Simulation summary

Q: What does r²SCAN give for Zr2Ru3NiSiGe2 (space group Pm)?
A: The cell volume per atom is 15.4 Å³ per atom.

Task: estimate the r²SCAN result for a neutral interstitial Mg atom in Ti6Rh7Al16 (space group Fm-3m) (29-atom cell, from the pure elements).
Answer: defect formation energy 0.05 eV

Q: What does LDA give for FeCo5 (space group P-62m)?
A: The total magnetic moment per atom is 1.65 μB/atom.

Task: estimate the PBEsol result for a neutral interstitial O atom in CaMgLa2 (space group P4mm) (32-atom cell).
Answer: average DOS within approximately ±0.4 eV of the Fermi level 1.151 states/eV per atom